DFT results

PET-OMat-S (machine-learned potential) predicts that the (11-20) surface of R8 Ge (R-3) (7.4 Å film, hydrogen-capped) has a surface energy γ relative to the bulk crystal and gas-phase H2 of 0.365 J/m². DFT (r2SCAN) gives the (10-10) surface of 2H-SiC (P63mc) (13.3 Å film, hydrogen-capped) a surface energy γ relative to the bulk crystal and gas-phase H2 of 0.014 J/m². RPBE gives the (11-20) trigonal SiGe surface (P3m1) (H-capped slab of thickness 7.9 Å) (remark: doubtful: it includes the strain energy of another functional's geometry) a surface energy γ relative to the bulk crystal and gas-phase H2 of 0.084 J/m². DFT (LDA) predicts that the (110) Si-III surface (H-capped slab of thickness 11.8 Å) (remark: doubtful: it includes the strain energy of another functional's geometry) has a surface energy γ relative to the bulk crystal and gas-phase H2 of -0.070 J/m².